Relaxed structures from a DFT study of the gas-phase protolysis Nb(CH3)3Cl2 + HI → Nb(CH3)3ClI + HCl

They can include metastable forms and fragments. Learned potentials proposed many of the starting structures.

A free molecule (3 C, 1 Cl, 9 H, 1 I and 1 Nb atoms, singlet), relaxed in ωB97X-D3(BJ):
15
pbc="F F F"
Nb 0.001 -0.012 0.015
C 2.042 0.314 0.528
H 2.242 1.396 0.432
H 2.671 -0.218 -0.206
H 2.299 -0.018 1.542
C -1.437 1.522 0.362
H -1.513 2.203 -0.497
H -2.419 1.057 0.552
H -1.146 2.092 1.261
C -0.588 -1.823 -0.938
H -1.444 -1.588 -1.595
H 0.247 -2.169 -1.57
H -0.874 -2.617 -0.235
Cl 0.465 0.855 -2.085
I -0.546 -0.995 2.434
